Simulation summary

With HSE06, we obtain for cubic GeTe in Fm-3m a calculated band gap E_g of 0.7 eV. In the lab, GeTe (R3m) shows an optical gap of 0.8 eV (crystalline, approximate absorption edge, probably Burstein-shifted above the true gap). With r2SCAN+D3(BJ), we obtain for Hf3SSe5 in P31m a calculated band gap E_g of 0.9 eV. Calculations on ordered Sc0.5Ga0.5N in R-3m, rhombohedral (uniaxial strain ∥ [11-20]: +2.4%, transverse dimensions constant) with GW (G₀W₀@HSE06) yield a calculated band gap E_g of 2.8 eV. Calculations on CsClF2 in Pnnm, orthorhombic with HSE06 yield a calculated band gap E_g of 5.7 eV. Calculations on Zr3S3Se2Te in P3m1, trigonal (-2.4% biaxial strain parallel to (0001)) with r2SCAN+D3(BJ) yield a calculated band gap E_g of 0.0 eV. With HISS, we obtain for tetrataenite (NiFe) (under +2.4% shear between [001] and [100]) (remark: doubtful: it relaxed to a cell whose proportions differ from the given one's by over 8%) a calculated band gap E_g of 0.0 eV. With AM05, we obtain for potassium tellurite in P321, trigonal a calculated band gap E_g of 3.5 eV. With r2SCAN+D3(BJ)-ATM, we obtain for Rb2SrCd2S4 in C2/m a calculated band gap E_g of 2.2 eV. Calculations on Ag2CuSbTe4 in I-42m, tetragonal (ε_[100] = +1%, uniaxial) with r2SCAN+rVV10 yield a calculated band gap E_g of 0.0 eV. With DSH, we obtain for BiTeF in R-3m, rhombohedral a calculated band gap E_g of 0.8 eV. Calculations on ScGeSbTe4 in R3m, rhombohedral (+3% biaxial strain parallel to (0001)) with HSE06 yield a calculated band gap E_g of 0.5 eV. Calculations on Li2PbI4 in C2/m, monoclinic with HISS+SOC yield a calculated band gap E_g of 2.8 eV.